r2SCAN gives V_O in amorphous In-Sn-Zn-O (In:Sn:Zn = 3:1:2 at. ratio) (remark: a learned potential made the glass; not checked against measurements; the RPA puts such levels lower in energy; some of its traps are shallow in r2SCAN, and may ionise in a larger cell; leaves out sites that trap nothing; at some sites another trap is over 1 eV lower) a standard deviation of the (+2/0) charge transition level over sites of 0.24 eV, a standard deviation of the (+2/0) charge transition level over sites, after any downhill hop in each charge state of 0.27 eV and a σ$_{sites}$ of the +2/0 transition level, both charges at a single site of 0.24 eV.

DD-PBE0 predicts that interstitial hydrogen in amorphous indium antimony oxide (In:Sb = 5:1) (remark: a learned potential made the glass; not checked against measurements; some of its traps are shallow in r2SCAN, and may ionise in a larger cell) has a standard deviation of the (+1/-1) charge transition level over sites of 0.16 eV and a standard deviation of the (+1/-1) charge transition level over sites, after any downhill hop in each charge state of 0.19 eV.

DD-PBE0 predicts that F on O's site in amorphous In-Zn oxide (In:Zn = 1:3) (remark: a learned potential made the glass; not checked against measurements; some sites trap no further electrons; some of its traps are shallow in r2SCAN, and may ionise in a larger cell) has a standard deviation of the (+1/-1) charge transition level over sites of 0.38 eV.